First-principles data

HSE06 on r²SCAN geometries predicts that an O atom (bonded to 4 Zn; 2.94 Å from the defect) at an O vacancy (charge +2; the missing O was bonded to 4 Zn; nearest metals Zn at 1.9 Å, Zn at 2.2 Å, Zn at 2.5 Å, Zn at 2.5 Å and Zn at 3.3 Å) in a-InZnO (In:Zn = 1:5) (remark: such values missed their lab check; a learned potential made the glass) has a ¹⁷O C_Q of 3.89 MHz.
HSE06 on r²SCAN geometries predicts that an O atom (bonded to 2 Ga and 1 Zn at 1.83 to 1.88 Å) in amorphous InGaZnO_x (In/Ga/Zn molar ratio 1/3/6) (defect-free, melt-quenched sample 5) (remark: such values missed their lab check; a learned potential made the glass) has a ¹⁷O C_Q of 5.61 MHz.
LAK on r²SCAN geometries predicts that an O atom (bonded to 3 In; 3.48 Å from the defect) at an O vacancy with one H 2.4 Å away (charge -1; as H on metal; the missing O was bonded to 1 In, 1 Ga and 2 Zn; the metals nearest to the vacant site are In at 1.7 Å, In at 1.9 Å, Ga at 2.5 Å, In at 2.5 Å and In at 3.4 Å) in amorphous InGaZnO_x (In/Ga/Zn molar ratio 3/2/1) (remark: such values missed their lab check; a learned potential made the glass; it may ionize in a larger cell; metals trap two of the electrons, and in HSE06 such forms are almost never as stable as charge +1) has a ¹⁷O C_Q of 3.57 MHz.
LAK on r²SCAN geometries predicts that an O atom (bonded to 2 In and 1 Ga; to 2 In and 2 Ga without the defect; 2.74 Å from the defect) at an O vacancy (charge +2; the missing O was bonded to 3 In and 1 Ga; nearest metals In at 2.3 Å, Ga at 2.4 Å, In at 2.6 Å, In at 2.8 Å and In at 3.8 Å) in a-InGaO (In:Ga = 1:1) (remark: such values missed their lab check; a learned potential made the glass) has a ¹⁷O C_Q of 5.31 MHz.
r²SCAN predicts that an O atom (bonded to 2 In and 1 Ga; 2.66 Å from the defect) at interstitial H (charge -1; as H on metal; nearest metals Ga at 1.6 Å, Ga at 1.8 Å, Ga at 2.8 Å, In at 3.0 Å and Ga at 3.2 Å) in amorphous In-Ga-Zn oxide (In:Ga:Zn = 1:2:1) (remark: such values missed their lab check; a learned potential made the glass; usually not the lowest form at this charge) has a ¹⁷O C_Q of 3.80 MHz and a quadrupolar asymmetry parameter η_Q of 0.28.
HSE06 on r²SCAN geometries predicts that an O atom (neighbours Ga at 1.82 Å (which has 4 O), In at 2.17 Å (6 O), Ga at 2.24 Å (5 O); 3.92 Å from the defect) at an O vacancy (charge +2; the missing O was bonded to 2 Ga and 1 Zn; nearest metals Ga at 2.2 Å, Zn at 2.5 Å, Ga at 2.9 Å, Ga at 3.0 Å and Ga at 3.2 Å) in amorphous InGaZnO_x (In/Ga/Zn molar ratio 1/4/1) (remark: such values missed their lab check; a learned potential made the glass; includes a lasting rearrangement of the glass) has a ¹⁷O C_Q of 4.72 MHz and a quadrupolar asymmetry parameter η_Q of 0.29.
r²SCAN predicts that an O atom (neighbours In at 2.16 Å (which has 5 O), In at 2.16 Å (5 O), In at 2.26 Å (5 O), In at 2.27 Å (6 O); 2.71 Å from the defect) at an O vacancy (charge +2; the missing O was bonded to 3 In; nearest metals In at 2.1 Å, In at 2.3 Å, In at 2.4 Å, In at 3.0 Å and In at 3.2 Å) in amorphous InGaZnO_x (In/Ga/Zn molar ratio 5/1/6) (remark: such values missed their lab check; a learned potential made the glass) has a ¹⁷O C_Q of 0.96 MHz and a quadrupolar asymmetry parameter η_Q of 0.12.
HSE06 on r²SCAN geometries predicts that an O atom (bonded to 4 In; 2.49 Å from the defect) at an O vacancy (charge +2; the missing O was bonded to 3 In; nearest metals In at 2.2 Å, In at 2.4 Å, In at 2.6 Å, In at 3.0 Å and In at 3.4 Å) in amorphous-phase In2O3 (remark: such values missed their lab check; a learned potential made the glass) has a ¹⁷O C_Q of 2.63 MHz.
HSE06 on r²SCAN geometries gives an O atom (bonded to 1 In and 2 Ga; 2.92 Å from the defect) at an O vacancy (charge +2; the missing O was bonded to 2 In and 1 Ga; nearest metals Ga at 2.2 Å, In at 2.5 Å, Ga at 2.5 Å, In at 2.9 Å and In at 3.5 Å) in a-InGaO (In:Ga = 1:2) (remark: such values missed their lab check; a learned potential made the glass) a ¹⁷O C_Q of 6.20 MHz.
r²SCAN gives an O atom (bonded to 1 In, 1 Ga and 1 Zn; 2.93 Å from the defect) at an O vacancy with one H 3.2 Å away (charge -1; as H on metal; the missing O was bonded to 3 In and 1 Ga; the metals nearest to the vacant site are Zn at 1.4 Å, In at 1.8 Å, In at 2.3 Å, Ga at 3.0 Å and Ga at 3.5 Å) in a-InGaZnO4 at a low density of 5.53 g/cm³ (remark: such values missed their lab check; a learned potential made the glass; metals trap two of the electrons, and in HSE06 such forms are almost never as stable as charge +1; includes a lasting rearrangement of the glass) a ¹⁷O C_Q of 4.53 MHz and a quadrupolar asymmetry parameter η_Q of 0.50.
HSE06 on r²SCAN geometries gives an O atom (bonded to 1 Ga and 2 Zn; 1.85 Å from the defect) at interstitial H (charge +1; as a hydroxyl; nearest metals Zn at 2.2 Å, Zn at 2.4 Å, In at 2.6 Å, Zn at 2.6 Å and Ga at 2.9 Å) in amorphous InGaZnO_x (In/Ga/Zn molar ratio 1/3/2) (remark: such values missed their lab check; a learned potential made the glass) a ¹⁷O C_Q of 5.90 MHz.
r²SCAN gives an O atom (bonded to 3 In and 1 Zn; 2.43 Å from the defect) at interstitial H (charge -1; as H on metal; nearest metals Zn at 1.7 Å, Ga at 2.0 Å, In at 2.2 Å, In at 2.3 Å and Zn at 2.9 Å) in amorphous InGaZnO_x (In/Ga/Zn molar ratio 2/3/1) (remark: such values missed their lab check; a learned potential made the glass; usually not the lowest form at this charge) a ¹⁷O C_Q of -2.17 MHz and a quadrupolar asymmetry parameter η_Q of 0.25.
LAK on r²SCAN geometries gives an O atom (bonded to 1 In and 3 Ga; 2.67 Å from the defect) at an O vacancy with one H 3.2 Å away (charge -1; as H on metal; the missing O was bonded to 3 Ga; the metals nearest to the vacant site are Ga at 1.6 Å, In at 1.8 Å, Ga at 2.1 Å, Ga at 3.1 Å and Ga at 3.4 Å) in a-InGaO (In:Ga = 1:5) (remark: such values missed their lab check; a learned potential made the glass; metals trap two of the electrons, and in HSE06 such forms are almost never as stable as charge +1) a ¹⁷O C_Q of 2.12 MHz.
r²SCAN gives an O atom (bonded to 3 Ga; 2.83 Å from the defect) at an O vacancy holding one H (charge +1; as H on metal; the missing O was bonded to 3 Ga; nearest metals Ga at 1.7 Å, Ga at 2.1 Å, Ga at 2.3 Å, Ga at 3.3 Å and Ga at 3.3 Å) in amorphous-phase Ga2O3 (remark: such values missed their lab check; a learned potential made the glass) a ¹⁷O C_Q of 6.16 MHz and a quadrupolar asymmetry parameter η_Q of 0.33.
LAK on r²SCAN geometries gives an O atom (bonded to 1 In and 3 Zn; 2.87 Å from the defect) at interstitial H (charge -1; as a hydroxyl; nearest metals Zn at 2.5 Å, Zn at 2.6 Å, Zn at 2.6 Å, In at 2.7 Å and In at 2.8 Å) in amorphous In-Zn oxide (In:Zn = 2:1) (remark: such values missed their lab check; a learned potential made the glass; it may ionize in a larger cell; metals trap two of the electrons, and in HSE06 such forms are almost never as stable as charge +1) a ¹⁷O C_Q of -2.12 MHz.
HSE06 on r²SCAN geometries predicts that an O atom (bonded to 3 In and 1 Ga; 3.07 Å from the defect) at an O vacancy holding one H (charge -1; as H on metal; the missing O was bonded to 2 In and 1 Ga; nearest metals In at 1.6 Å, Ga at 1.8 Å, In at 2.2 Å, In at 3.5 Å and In at 3.5 Å) in amorphous In-Ga oxide (In:Ga = 2:1) (remark: such values missed their lab check; a learned potential made the glass; it may ionize in a larger cell; metals trap two of the electrons, and in HSE06 such forms are almost never as stable as charge +1) has a ¹⁷O C_Q of 2.04 MHz.